Formula; System; Theory; Remark; (A∥ − A_iso)/2 for ¹⁰⁷Ag [MHz]
rutile GeO2; Ag_Ge, charge -1, spin 1, about D2h symmetry, nucleus: Ag with 6 O at 2.04 to 2.06 Å, part of the defect and with the most spin; PBEsol on HSE06 geometries; "transition-metal guests' couplings missed their lab check; the orbital term is left out, and may be large"; 2.59